Calculated properties

[LDA+U] MgHf2O5 (space group Cmcm) (remark: doubtful): directional harmonic mean hole mass ⟨1/mh*⟩⁻¹ = 1.017 mₑ
[GFN1-xTB (tight binding)] fcc Sn, -2.4% uniaxial strain along [111]: strain-induced change in total energy = 9.834 meV atom⁻¹, axial stress under uniaxial loading (tensile positive) = -6.306 GPa